{"compound": "InAlS2Se", "space_group": "No. 36", "system": "+3% (010) biaxial strain", "method": "r2SCAN+D3(BJ)", "theoretical band gap [eV]": 1.72}
{"compound": "RbKH2I4", "space_group": "I422", "system": "+1.5% uniaxial strain along [100]", "method": "DFT-PBEsol", "theoretical band gap [eV]": 3.78}
{"compound": "Ti2MoCo", "space_group": "Fm-3m", "method": "hybrid DFT (HSE06)", "theoretical band gap [eV]": 0.00}
{"compound": "HfAl2F8", "space_group": "No. 12", "method": "DFT-PBEsol", "theoretical band gap [eV]": 2.57}
{"compound": "Bi2PS", "space_group": "R-3m", "method": "DFT-PBEsol", "theoretical band gap [eV]": 0.00}
{"compound": "Ge5Si8C", "space_group": "No. 160", "method": "DFT-PBEsol", "theoretical band gap [eV]": 0.00}
{"compound": "NbSe2Cl2", "system": "sheet", "method": "HSE12", "theoretical band gap [eV]": 2.47}
{"compound": "Rb2CsNbO4", "space_group": "No. 121", "system": "+1.5% shear, axes [001] and [100]", "method": "GW (G0W0 from HSE06)", "theoretical band gap [eV]": 5.65}
{"compound": "Re2MoS6", "system": "free-standing 2D crystal", "method": "hybrid DFT (HSE06)", "theoretical band gap [eV]": 0.00}
{"compound": "BiSb3SeTe5", "system": "free-standing 2D crystal, uniaxial ΔL/L0 = +4% along the in-plane direction orthogonal to a shortest lattice vector", "method": "HSE06@PBE", "theoretical band gap [eV]": 0.91}
{"compound": "La2Pt8NiPd", "space_group": "No. 191", "system": "+2% (10-10) biaxial strain", "method": "hybrid DFT (HSE06)", "theoretical band gap [eV]": 0.00}
{"compound": "CO2", "space_group": "R-3c", "system": "at 1 GPa", "method": "rev-vdW-DF2", "theoretical band gap [eV]": 6.75}
{"compound": "CoZn", "space_group": "No. 59", "method": "SCAN+rVV10", "remark": "doubtful: it relaxed to a cell whose proportions differ from the given one's by over 8%", "theoretical band gap [eV]": 0.00}
{"compound": "Sn3Br4I2", "space_group": "P-3m1", "system": "+2% biaxial strain in the (0001) plane", "method": "r2SCAN+rVV10", "theoretical band gap [eV]": 2.04}
{"compound": "SrMg2Pt4Si4", "space_group": "No. 121", "system": "P = 5 GPa", "method": "hybrid DFT (HSE06)", "theoretical band gap [eV]": 0.00}
{"compound": "C3H5N9", "space_group": "No. 2", "system": "P = 3 GPa", "method": "HSE06+D3(BJ)", "theoretical band gap [eV]": 4.33}
{"compound": "ordered Ga0.5Al0.5As", "space_group": "No. 156", "method": "GW (G0W0 from r2SCAN)", "theoretical band gap [eV]": 1.81}
{"compound": "ordered YSc0.5Ga0.5N2", "space_group": "No. 65", "method": "PBE0", "theoretical band gap [eV]": 2.36}
{"compound": "LuSc3C3", "space_group": "No. 9", "method": "RS-DDH+SOC", "theoretical band gap [eV]": 0.74}
{"compound": "Pb3Sn3SSe5", "space_group": "P3m1", "method": "TPSS", "theoretical band gap [eV]": 0.21}
{"compound": "FeNi2B", "space_group": "No. 62", "system": "+1.5% biaxial strain parallel to (001), zero out-of-plane strain", "method": "DFT (r2SCAN)", "theoretical band gap [eV]": 0.00}
{"compound": "NiAl4", "space_group": "I4/m", "system": "-2.4% biaxial strain in the (001) plane", "method": "hybrid DFT (HSE06)", "theoretical band gap [eV]": 0.00}
{"compound": "Hf6MoCu", "space_group": "No. 47", "system": "in the Ti6MoCu lattice", "method": "rev-vdW-DF2", "theoretical band gap [eV]": 0.00}
{"compound": "ordered K2LiAl0.5Ga0.5P2", "space_group": "No. 23", "system": "-1.5% (001) biaxial strain", "method": "hybrid DFT (HSE06)", "theoretical band gap [eV]": 2.55}